First-principles data

Compound; Symmetry; Case; Functional; Remark; EA [eV]
Ag2S2O7(001); P-1, #2; O termination above Ag, from the bulk band edges; HSE06 hybrid DFT; -; 3.2
rhombohedral Fe2S3O12(0001); -; Fe termination above 3 O, from the bulk band edges; r²SCAN+U; -; 6.8
ScCu2O4(111); C2/c, #15; a half-occupied layer of Cu termination above 2 O, from the bulk band edges; r2SCAN meta-GGA; -; 5.0
Cu2O3; R-3c; (0001) surface, ending in Cu over 3 O, from the bulk band edges; HSE06 hybrid DFT; -; 5.3
BiAgS2(10-14); R-3m, #166; BiAgS2 termination above BiAgS2, from the bulk band edges; r2SCAN meta-GGA; -; 3.7
KAu(SO4)2; C2/c; (010) surface, ending in 2 O over 2 O and 2 O, from the bulk band edges; r2SCAN meta-GGA; -; 6.0
AgNiC2O6(11-1); C2/c, #15; 2 O termination above C, from the bulk band edges; HSE06 hybrid DFT; -; 6.1
NiSr2TeO6(111); Fm-3m, #225; a half-occupied layer of Ni termination above SrO3, from the bulk band edges; r²SCAN+U; -; 2.5
SrZnNiF6; P-31c; (10-11) surface, ending in F over F and Ni, from the bulk band edges; r²SCAN+U; -; 2.2
Ca6Te5Se; C2/m; (131) surface, ending in Ca6Te5Se over Ca6Te5Se, from the bulk band edges; HSE06 hybrid DFT; -; 2.6
NbNdO4(110); C2/c, #15; NdO termination above O, from the bulk band edges; HSE06 hybrid DFT; 4f levels left out; 0.7
AlNiLa3S7(10-10); P63, #173; S termination above LaS, from the bulk band edges; r2SCAN meta-GGA; -; 3.9